Within r²SCAN, triclinic CuWO₄ in P1̄ is found to have a 1D u_rms(Cu) at 0 K of 0.041 Å, a 1D u_rms(W) at 0 K of 0.029 Å and a 1D u_rms(O) at 0 K of 0.057 Å.
Within r²SCAN, tetragonal Zr₂TiO₆ in P4₂/mnm is found to have a 1D u_rms(Zr) at 0 K of 0.036 Å, a 1D u_rms(Ti) at 0 K of 0.043 Å and a 1D u_rms(O) at 0 K of 0.056 Å.
Within r²SCAN, orthorhombic Nb₃SiC in Cmcm is found to have a 1D u_rms(Nb) at 0 K of 0.032 Å, a 1D u_rms(Si) at 0 K of 0.044 Å and a 1D u_rms(C) at 0 K of 0.052 Å.
Within r2SCAN+U, NiTi2O2(PO4)2 in P21/c is found to have a 1D u_rms(Ni) at 0 K of 0.040 Å, a 1D u_rms(Ti) at 0 K of 0.038 Å, a 1D u_rms(P) at 0 K of 0.038 Å and a 1D u_rms(O) at 0 K of 0.057 Å.
Within r²SCAN, Ca4GeSi in R-3m is found to have a 1D u_rms(Ca) at 0 K of 0.055 Å, a 1D u_rms(Ge) at 0 K of 0.045 Å and a 1D u_rms(Si) at 0 K of 0.056 Å.
tetragonal BeZnSi₂As₄ in I4̄ was studied in r²SCAN, where its 1D u_rms(Be) at 0 K equals 0.068 Å, its 1D u_rms(Zn) at 0 K equals 0.045 Å, its 1D u_rms(Si) at 0 K equals 0.047 Å and its 1D u_rms(As) at 0 K equals 0.039 Å.
Within r²SCAN, monoclinic Li₂Cu₃(SeO₃)₂(SeO₄)₂ in C2/c is found to have a 1D u_rms(Li) at 0 K of 0.088 Å, a 1D u_rms(Cu) at 0 K of 0.045 Å, a 1D u_rms(Se) at 0 K of 0.039 Å and a 1D u_rms(O) at 0 K of 0.063 Å.
Within r²SCAN, rhombohedral K₄Ru(NO₂)₆ in R3̄ is found to have a 1D u_rms(K) at 0 K of 0.066 Å, a 1D u_rms(Ru) at 0 K of 0.038 Å, a 1D u_rms(N) at 0 K of 0.057 Å and a 1D u_rms(O) at 0 K of 0.075 Å.
Within r2SCAN+U, monoclinic NiMnO₂F₂ in P2/c is found to have a 1D u_rms(Ni) at 0 K of 0.038 Å, a 1D u_rms(Mn) at 0 K of 0.035 Å, a 1D u_rms(O) at 0 K of 0.052 Å and a 1D u_rms(F) at 0 K of 0.056 Å.
Within r²SCAN, C15 NbCo₂ is found to have a 1D u_rms(Nb) at 0 K of 0.038 Å and a 1D u_rms(Co) at 0 K of 0.038 Å.
Within r²SCAN, B2 CoGa in Pm-3m is found to have a 1D u_rms(Co) at 0 K of 0.040 Å and a 1D u_rms(Ga) at 0 K of 0.038 Å.
Within r2SCAN+U, Tm₂V₂O₇ pyrochlore is found to have a 1D u_rms(Tm) at 0 K of 0.035 Å, a 1D u_rms(V) at 0 K of 0.041 Å and a 1D u_rms(O) at 0 K of 0.056 Å.
tetragonal Cu₂InAlSe₄ in I4̄ was studied in r²SCAN, where its 1D u_rms(Cu) at 0 K equals 0.055 Å, its 1D u_rms(In) at 0 K equals 0.041 Å, its 1D u_rms(Al) at 0 K equals 0.052 Å and its 1D u_rms(Se) at 0 K equals 0.043 Å.
hexagonal CrSnO₂ in P6₃/mmc was studied in r2SCAN+U, where its 1D u_rms(Cr) at 0 K equals 0.036 Å, its 1D u_rms(Sn) at 0 K equals 0.038 Å and its 1D u_rms(O) at 0 K equals 0.052 Å.
Within r²SCAN, Ba2CaCu2ZnO6 in P4/mmm is found to have a 1D u_rms(Ba) at 0 K of 0.036 Å, a 1D u_rms(Ca) at 0 K of 0.046 Å, a 1D u_rms(Cu) at 0 K of 0.038 Å, a 1D u_rms(Zn) at 0 K of 0.050 Å and a 1D u_rms(O) at 0 K of 0.063 Å.
Within r²SCAN, hexagonal LaMgPd in P6̄2m is found to have a 1D u_rms(La) at 0 K of 0.040 Å, a 1D u_rms(Mg) at 0 K of 0.062 Å and a 1D u_rms(Pd) at 0 K of 0.047 Å.
triclinic Y₃BiO₇ in P1̄ was studied in r²SCAN, where its 1D u_rms(Y) at 0 K equals 0.036 Å, its 1D u_rms(Bi) at 0 K equals 0.026 Å and its 1D u_rms(O) at 0 K equals 0.057 Å.
Within r²SCAN, double perovskite Sr₂ZnUO₆ is found to have a 1D u_rms(Sr) at 0 K of 0.042 Å, a 1D u_rms(Zn) at 0 K of 0.042 Å, a 1D u_rms(U) at 0 K of 0.026 Å and a 1D u_rms(O) at 0 K of 0.062 Å.
Within r2SCAN+rVV10, tetragonal Au₂Se in P4/nmm is found to have a 1D u_rms(Au) at 0 K of 0.040 Å and a 1D u_rms(Se) at 0 K of 0.044 Å.
Within r2SCAN+rVV10, monoclinic CuAl₅Te₈ in C2 is found to have a 1D u_rms(Cu) at 0 K of 0.053 Å, a 1D u_rms(Al) at 0 K of 0.055 Å and a 1D u_rms(Te) at 0 K of 0.041 Å.
Within r²SCAN, orthorhombic LiMgN is found to have a 1D u_rms(Li) at 0 K of 0.082 Å, a 1D u_rms(Mg) at 0 K of 0.050 Å and a 1D u_rms(N) at 0 K of 0.055 Å.
Within r²SCAN, orthorhombic Pt₂Al in Pnma is found to have a 1D u_rms(Pt) at 0 K of 0.031 Å and a 1D u_rms(Al) at 0 K of 0.050 Å.
Within r2SCAN+rVV10, rhombohedral RbLaS₂ in R3̄m is found to have a 1D u_rms(Rb) at 0 K of 0.051 Å, a 1D u_rms(La) at 0 K of 0.037 Å and a 1D u_rms(S) at 0 K of 0.055 Å.
Within r2SCAN+rVV10, monoclinic LaCuSe₂ in P2/m is found to have a 1D u_rms(La) at 0 K of 0.037 Å, a 1D u_rms(Cu) at 0 K of 0.054 Å and a 1D u_rms(Se) at 0 K of 0.043 Å.